Calculated properties

compound	space group	system	functional	remark	result
AlAs	-	Na atom occupying an Al lattice site	DFT (r2SCAN)	-	distance from the Na atom to its nearest neighbour, As (charge +1) 2.83 Å; displacement of the Na atom from the lattice site (charge +1) 0.91 Å; distance from the Na atom to its nearest neighbour, As (charge -1) 2.64 Å; displacement of the Na atom from the lattice site (charge -1) 0.31 Å
gaseous RhCp(NCMe)	-	name: (acetonitrile)(cyclopentadienyl)rhodium	ωB97M-V//ωB97X-D3(BJ)	-	ground-state spin multiplicity 3
low-density a-InGaZnO4 (ρ = 4.75 g/cm³)	-	O atom (bonded to 2 In and 2 Zn; 2.84 Å from the defect) at an O vacancy holding one H (charge +1; as H on metal; the missing O was bonded to 1 In and 3 Zn; nearest metals Zn at 1.9 Å, In at 1.9 Å, Zn at 2.0 Å, Zn at 3.1 Å and Zn at 3.2 Å)	DFT (r2SCAN)	such values missed their lab check; a learned potential made the glass	quadrupole coupling C_Q of ¹⁷O -2.46 MHz; field-gradient asymmetry η 0.86
H interstitial close to the Si(111)/SiO2 interface	-	d = 2.5 Å into Si from interface 2, 2-fold Si coordination for q = +1, 1-fold for q = -1	hybrid DFT (HSE06)	one site in one model	net spin moment (charge state +1) 0.00 μB; length of the H atom's shortest bond, to Si (charge state +1) 1.586 Å; intrinsic atomic orbital (IAO) charge of the H atom (charge state +1) -0.13 e
diamond-cubic Ge	Fd-3m	N on Ge's site next to Si on Ge's site, at the measured lattice, charge +1, C3v symmetry, local vibrational mode: the highest of 4, shared by the defect's N and Si	hybrid DFT (HSE06)	-	harmonic wavenumber (64-site cell, one k-point) 495 cm-1
aqueous cleavage of the Si-O bond of Si(OSi(OH)3)F2-OSi(OH)3 (a cluster model of SiO2) by water	-	associative pathway in pure water, 3 extra explicit H2O	r2SCAN-D4/SMD//B3LYP-D4	this method missed its lab check; in ωB97M-V/SMD it lies below a neighboring minimum, so is no barrier from that side	Gibbs energy of the second transition state relative to the separated reactants (H transfer, 25 °C) 14.1 kJ/mol
Be + Te system (two neutral atoms in free space)	-	different orbitals for different spins, lowest state found	scalar-relativistic Hartree-Fock	unlike r2SCAN's	net number of unpaired spins (2 Å apart) 2
OH⁻ attack on Si(OCH3)2(CH2CH2CH3)-OCH3 in aqueous solution with Si–O bond cleavage	-	microsolvated by 3 extra waters, 1 mol/L etchant, associative route	LC-ωPBE-D3(BJ)/SMD//B3LYP-D4	this method missed its lab check; the change with temperature is unreliable	log10 of the Eyring rate per bond in s⁻¹ (80 °C, 1 mol/L of etchant) -1.9
gas-phase reaction LiI → Li + I	-	-	CCSD(T)//PBE0-D3(BJ)	not checked against measurements	bond dissociation enthalpy at 298 K 337.9 kJ/mol
reaction Co(acac)3* → Co(acac)2* + acac* on Si-terminated CoSi2(111)	-	acac: acetylacetonate	optB88-vdW//rev-vdW-DF2	this method puts whole depositions too far uphill	reaction energy (each species adsorbed separately) -1.15 eV
pristine (010) facet of Pnma NiSi (smallest lattice constant b)	-	F atom (bonded to W, and to Si of the surface; F-W 2.25 Å, F-surface Si 1.68 Å) of intact adsorbed WF6, surface concentration Γ = 0.89 nm⁻²	r2SCAN ΔSCF on r2SCAN+rVV10 geometries	its lab check passed, but had no case like this; the thin slab distorts; the surface is metastable, as it has a lower form; partly dissociated, with a bond stretched by over 18%; at best metastable, as a reacted form is lower	core-level F 1s binding energy (from the Fermi level, calibrated to one measured line) 686.03 eV
Br-passivated 2×1 Si(100) surface with each dimer atom capped by a single Br	-	one impact of a neutral 50 eV Ar atom, incident at 75° from the normal, on a line that passes 1.68 Å from Br 2.1 Å above the top and 0.29 Å from Br 2.1 Å above the top, slab at 0 K, at the moment of the greatest force on the projectile	RPBE on r2SCAN geometries	not checked against measurements; one trajectory, not a mean	potential energy (relative to the slab at rest and the projectile far away) 4.96 eV
aqueous cleavage of the B-O bond of B(OH)2-OSi(OH)3 (a cluster model of borosilicate glass) by water (helped by acetic acid)	-	microsolvated by 3 extra waters, 1 mol/L etchant, associative route	r2SCAN-D4/SMD//B3LYP-D4	this method missed its lab check	Gibbs energy barrier at 25 °C (largest rise from the reactants or any minimum reached first) 39.5 kJ/mol; log10 of the Eyring rate per bond in s⁻¹ (25 °C, 1 mol/L of etchant) 5.9
α-Al2O3	-	In atom occupying an Al lattice site, direction-averaged, at a neutral defect density of 1e20 cm^-3	PBEsol (partly with r2SCAN force constants) + T-matrix and Boltzmann transport	the same calculation in r2SCAN missed its lab check	lattice thermal conductivity at 300 K (with only the defect's mass change) 28.3 W/(m K); lattice thermal conductivity at 300 K (with only the defect's force-constant change) 33.3 W/(m K)
wurtzite AlN with Li on 8.33% of the cation sites and Ta on 8.33% of the cation sites	-	stress-free, one quasi-random Al40Li4Ta4N48 cell	r2SCAN+rVV10	this method missed its lab check	electromechanical coupling kt² 14.4 %
reaction Rh(acac)3* → Rh(CH3C(O)CHC(CH2)O)(acac)2* + H* on Rh(111) precovered with 3.8 CO per nm²	-	1.57 nm² cell, acac: acetylacetonate	r2SCAN+rVV10//rev-vdW-DF2	the same calculation in rev-vdW-DF2 missed its lab check on clean surfaces' barriers; the barrier may be too high, as the path starts above the reactants' lowest state; any barrier to entering the layer is left out; the slab's lower magnetic state isn't used	energy of the transition state relative to the gas-phase reactant -3.47 eV
gaseous V(OMe)2⁻	-	triplet, anion of: dimethoxovanadium	r2SCAN-D4//ωB97X-D3(BJ)	-	electronic energy of the quintet relative to the triplet 0.22 eV
gas-phase ion-pair formation e⁻ + GaMe2(CF3) → GaMe2⁺ + CF3⁻ + e⁻	-	-	ωB97M-V//ωB97X-D3(BJ)	not checked against measurements	thermochemical threshold energy at 0 K 7.40 eV
amorphous oxide with a metal composition of In:Ga:Zn = 1:1:2	-	O atom (bonded to 1 In, 1 Ga and 2 Zn; 2.72 Å from the defect) at interstitial H (charge -1; as a hydroxyl; nearest metals In at 2.5 Å, In at 2.6 Å, Zn at 2.6 Å, Zn at 2.8 Å and In at 2.9 Å)	HSE06 on r2SCAN geometries	such values missed their lab check; a learned potential made the glass; metals trap two of the electrons, and in HSE06 such forms are almost never as stable as charge +1	quadrupole coupling C_Q of ¹⁷O 2.36 MHz
amorphous SiO2 surface with Si-CH3 species at an areal density of 4.1 nm⁻²	-	C atom (in a molecule with no bond to the surface; bonded to H and 2 C; one of 5 alike) of intact adsorbed SiPh(OMe)3, surface concentration Γ = 0.69 nm⁻²	r2SCAN ΔSCF on r2SCAN+rVV10 geometries	not checked against measurements; one small patch, and a learned potential made the glass	core-level C 1s binding-energy shift (relative to C bonded to H and 2 C in gaseous SiPh(OMe)3, 1.39 and 1.39 Å from its heavy neighbours) -1.07 eV; initial-state part of the C 1s shift (relative to C bonded to H and 2 C in gaseous SiPh(OMe)3, 1.39 and 1.39 Å from its heavy neighbours) -0.22 eV; final-state (screening) part of the C 1s shift (relative to C bonded to H and 2 C in gaseous SiPh(OMe)3, 1.39 and 1.39 Å from its heavy neighbours) -0.85 eV
wet-etch step in which NH3 in water breaks the Si-O bond of the SiO2 cluster model Si(OH)2F-OSi(OH)3	-	microsolvated by 3 extra waters, 1 mol/L etchant, associative route	PBE0-D3(BJ)/SMD//B3LYP-D4	this method missed its lab check	Gibbs energy of the reactant complex relative to the separated reactants (25 °C) -5.6 kJ/mol; Gibbs energy of the first transition state relative to the separated reactants (Si-N forms, 25 °C) 33.5 kJ/mol; Gibbs energy of the first intermediate relative to the separated reactants (adduct, 25 °C) 12.4 kJ/mol; Gibbs energy of the second transition state relative to the separated reactants (Si-O forms, 25 °C) 59.9 kJ/mol; Gibbs energy of the second intermediate relative to the separated reactants (adduct, 25 °C) 50.8 kJ/mol; Gibbs energy of the third transition state relative to the separated reactants (3 H transfers, 25 °C) 81.8 kJ/mol
bare Cu(111)	-	reaction [C6H4N3]* + Hf(NMe2)4 → NMe2* + [C6H4N3]Hf(NMe2)3* (Hf(NMe2)4 = tetrakis(dimethylamido)hafnium) at a full inhibitor layer of benzotriazole (bound by benzotriazole → C6H4N3* + ½ H2; 4.7 per nm²), less one molecule per cell,, 1.48 nm² cell	rev-vdW-DF2//r2SCAN+rVV10	not checked against measurements; an unconfirmed saddle	transition-state energy (relative to the separated reactants) 1.78 eV; activation barrier (from the adsorbed state) 2.32 eV
4H-SiC	-	pair made of Si on the C site and H in an interstitial position, 4H polytype, charge 0, spin 1/2, on the hexagonal site of C, about Cs symmetry, nucleus: Si with 1 H at 1.84 Å, 3 C at 1.87 to 1.88 Å and 1 Si at 2.18 Å, 1.84 Å from the atom with the most spin	hybrid DFT (HSE06)	this charge is never the stable one	net spin on the atom (in its Voronoi cell) 0.104 electrons; net s spin on the atom (in its PAW sphere) 0.013 electrons; net p spin on the atom (in its PAW sphere) 0.030 electrons; net d spin on the atom (in its PAW sphere) 0.016 electrons
the aqueous conversion of [Cu(H2PO4)(H2O)5]⁺ (octahedral, doublet, ligand bound by 1 phosphoryl O, protonated at phosphoryl O ×2) to [Cu(H2PO4)(H2O)3]⁺ (square planar, doublet, ligand bound by 1 phosphoryl O, protonated at phosphoryl O ×2)	-	balanced by liquid water; ligand, in any protonation state: phosphate	ωB97M-V/SMD//B3LYP-D4 with no outer waters	not checked against measurements	standard Gibbs energy change at 25 °C 11.9 kJ/mol
the reaction CH3C(CH)CH3* → CH3C(C)CH3* + H* on Ru(0001)	-	-	rev-vdW-DF2	not checked against measurements	reaction energy (each species adsorbed separately) -0.51 eV
reaction Cu(acac)2* → Cu(acac)* + acac* on Al-terminated θ-CuAl2(001) precovered with 2.7 C2H5 per nm²	-	1.83 nm² cell, acac: acetylacetonate	harmonic transition-state theory on optB88-vdW//rev-vdW-DF2	the same calculation in rev-vdW-DF2 missed its lab check on clean surfaces' barriers; the saddle has no imaginary mode on a rigid slab; the surface itself rearranges; may be too fast, as any rise to the separated fragments isn't counted	log10 of the reaction probability per collision from the gas (300 °C, if the layer doesn't block it) 0.0
zincblende Ge0.5Si0.5	-	Cd atom occupying a Si lattice site	r2SCAN with HSE06 band edges	a charge may not be stable	zero phonon line (hole capture at charge -2) 0.81 eV
tetragonal Al3Ru2	No. 139	vacancy-mediated Al self-diffusion jump, 2.7 Å hop from the Al 4e site to a symmetry-equivalent site, Δr = (-0.5, -0.5, -0.11) in fractional coordinates	r2SCAN + a wind-force scattering model	this method missed its lab check; its sign is often wrong in transition metals	electron-wind coefficient K, the wind's effective charge times the resistivity (negative if pushed along the electron flow) (current along the jump) -124 μΩ cm; electron-wind coefficient K, the wind's effective charge times the resistivity (negative if pushed along the electron flow) (current along c) -190 μΩ cm; electron-wind coefficient K, the wind's effective charge times the resistivity (negative if pushed along the electron flow) (current across c) -89 μΩ cm
aqueous cleavage of the Si-H bond of Si-H on the dimer of a nine-atom cage cut from Si(100) and capped with H (a cluster model of silicon) by OH⁻	-	microsolvated by 3 extra waters, 1 mol/L etchant, associative route	ωB97M-V/SMD//B3LYP-D4	this method missed its lab check; in ωB97M-V/SMD it lies below a neighboring minimum, so is no barrier from that side	Gibbs energy of the third transition state relative to the separated reactants (H transfer, 25 °C) 58.8 kJ/mol
amorphous oxide with a metal composition of In:Ga:Zn = 1:3:2	-	O atom (neighbours Ga at 1.83 Å (which has 4 O), Zn at 1.92 Å (4 O), Zn at 1.92 Å (4 O); 3.5 Å from the defect) at an O vacancy (charge 0; the missing O was bonded to 2 In and 1 Ga; nearest metals Ga at 1.6 Å, In at 1.7 Å, In at 2.2 Å, Zn at 2.7 Å and Ga at 2.7 Å)	LAK with a full core hole on r2SCAN geometries	such values missed their lab check; a learned potential made the glass	shift of the onset of the O K-edge absorption (relative to the same atom without the defect) 0.04 eV; shift of the centroid of the O K-edge absorption (relative to the same atom without the defect) 0.38 eV
adsorbed Si(CH3)3(OH) on Mo(110)	-	-	RPBE//rev-vdW-DF2	the same calculation in rev-vdW-DF2 missed its lab check	adsorption energy (negative if bound) -0.13 eV; formation energy (against CH4(g), SiH4(g), H2O(g) and H2(g)) 0.18 eV
single Mn atom adsorbed on monolayer 1T-HfS2	-	-	r2SCAN+rVV10	this method missed its lab check on barriers; may depend on the cell and k-mesh	hopping diffusion barrier in the easiest direction 0.613 eV